| Compound | Case | Functional | Remark | pre-reactive complex energy relative to the separated reactants (free molecule and empty glass) [eV] |
|---|---|---|---|---|
| non-crystalline SiOCN with 11 atom % H (represented by Si<sub>40</sub>O<sub>40</sub>N<sub>18</sub>C<sub>10</sub>H<sub>14</sub>) | reaction Si-O + HBr → Si-Br + H-O of one molecule with one Si-O bond, at one 1.63 Å bond picked for a low transition state, with the attacked Si bonded to 4 O, and the leaving O to 2 Si at an angle of 156° to the bond | r2SCAN on r2SCAN+rVV10 geometries | not checked against measurements; the glass is a bond-switching model | -0.28 |